Computed values

Formula & Space group & System & Method & Remark & Result \\
\hline
AgCdInS3 & Cm & (010) surface, 4.1 Å film & DFT (LDA) & doubtful: it includes the strain energy of another functional's geometry & γ$_{surf}$ 0.49 J m⁻² \\
CuAgGaAlTe4 & C2 & - & GAM & doubtful: it includes the strain energy of another functional's geometry & Cu$_{2}$GaAlTe$_{4}$–Ag$_{2}$GaAlTe$_{4}$ mixing energy (I-42m endmembers as reference) 3.860 meV/atom \\
delta-TiCu & - & - & DFT-r2SCAN & - & density of states within about 0.4 eV of the Fermi energy 1.170 states/eV per atom; C$_{11}$ 110.7 GPa; C$_{12}$ 148.9 GPa; C$_{13}$ 133.8 GPa; C$_{33}$ 184.3 GPa; C$_{44}$ 82.76 GPa \\
Ag3 Al3 Cu1 & I4mm & - & DFT-HSE06 & - & density of states within about 0.2 eV of the Fermi energy 0.224 states/eV per atom \\